We ran PBEsol on BiRuAl2O6 (R3, No. 146) and found that its magnetization M is 0.1 μ_B/atom.
We ran PBE on L10 MnNi (P4/mmm) and found that its magnetization M is 0.0 μ_B/atom.
When Co3Ni3Cd2N2 (Pmmm, No. 47) is calculated with BLYP, the magnetization M is 0.3 μ_B/atom.
When CoO (P63/mmc) is calculated with PBEsol, the magnetization M is 0.0 μ_B/atom.